r2SCAN predicts that Mn2TiS4 [Cm] has a volume of 18.6 Å³/atom.

r2SCAN gives Hf3Ru2Ni [P4/mmm] a volume of 16.5 Å³/atom.

PBEsol+DMFT predicts that CoCuAuNi2 [P4mm] (under biaxial strain of -1.6% in the (001) plane) has a theoretical band gap of 0.00 eV.

r²SCAN+SOC predicts that MoO2 [Pa-3] has a net magnetic moment of 0.67 μB/atom.

r2SCAN predicts that pentlandite-type Co9Se8 has a density of states within about 0.4 eV of the Fermi level of 0.514 states/eV per atom.

SevenNet-0 (machine-learned potential) predicts that La5CSe4 [I4] (remark: without LO-TO splitting) has a highest zone-center phonon frequency of 248 cm-1.

WC gives TiTaNb [P3m1] a density of states within about 0.2 eV of the Fermi level of 1.485 states/eV per atom and a mean Fermi velocity of 2.868 10⁵ m/s.

SevenNet-0 (machine-learned potential) predicts that VNi5 [Cmmm] (uniaxial strain ∥ [001]: -1.5%) has a volume of 10.9 Å³/atom.

PBEsol gives MnB4 [Immm] (+0.5% biaxial strain in the (001) plane) a lattice constant a of 2.949 Å, a lattice constant b of 4.615 Å, a lattice constant c of 5.347 Å, a density of 4.480 g/cm³, a mean distance to the nearest neighbour of 1.775 Å and a shortest distance from Mn to its first shell of neighbours of 2.048 Å. As measured, unstrained MnB4 (C2/m) has a density of 4.45 g/cm³ (X-ray density).

DD-RSH-CAM gives SrCaF4 [P4/mmm] (under biaxial strain of -1% in the (001) plane) a theoretical smallest direct gap of 13.20 eV.

HSE06+D3(BJ) predicts that C12H11Cl3CoN6 [P-1] (at 3 GPa) has a net magnetic moment of 0.09 μB/atom.

DD-RSH-CAM predicts that rhombohedral HoOF has a theoretical band gap of 7.78 eV.

optB88-vdW gives Pb2AlNbO6 [Fm-3m] (+2.4% uniaxial strain along [110]) a hole mass (harmonic mean over directions) of 0.420 m_e.

LDA gives Ge4SSe3 [Pm] (+2% [010] uniaxial strain, lateral dimensions fixed) (remark: doubtful: it relaxed to a cell whose proportions differ from the given one's by over 8%) a hole mass (harmonic mean over directions) of 0.393 m_e, an energy relative to the unstrained cell of 2.734 meV/atom and a uniaxial stress, positive in tension of 1.978 GPa.

LDA predicts that Nb6Ga2C [I4/mmm] has a volume of 15.7 Å³/atom.

r²SCAN+SOC predicts that Hf6ZrTiN2 [P4/mmm] (P4/mmm ordering, 33% unlike pairs) (remark: doubtful: it includes the strain energy of another functional's geometry) has an energy relative to the Fm-3m order of -7.885 meV/atom.

r2SCAN predicts that UCu4Al8 [I4/mmm] (remark: doubtful: the cell isn't fully relaxed) has a volume of 15.0 Å³/atom.

PET-OMat-S+D3(BJ) (machine-learned potential) gives AgNaIn2Te4 [I-42m] a bulk modulus of 32 GPa.

PBEsol gives CrCo3S6 [R-3] a density of states within about 0.2 eV of the Fermi level of 0.492 states/eV per atom, a spin polarisation near the Fermi level of -24.04 % and a largest spin moment on one atom of 0.745 μB.

DD-RSH-CAM gives WCl6 [R-3] a theoretical smallest direct gap of 3.818 eV.

BEEF-vdW predicts that Ag8Pb [I4/mmm] has a volume of 19.9 Å³/atom.

HSE06 predicts that Al3BAs4 [Cm] (using the Ga3BAs4 cell parameters) has a theoretical smallest direct gap of 1.670 eV.

PBEsol0+SOC gives Si2H6Cl5SeTa [Cmc21] a theoretical smallest direct gap of 4.250 eV.

r2SCAN predicts that Pt5InGe [P4/mmm] has a lattice constant a of 3.991 Å, a lattice constant c of 7.184 Å, a density of 16.88 g/cm³, a mean distance to the nearest neighbour of 2.604 Å, a shortest distance from In to its first shell of neighbours of 2.822 Å and a longest distance from In to its first shell of neighbours of 2.867 Å.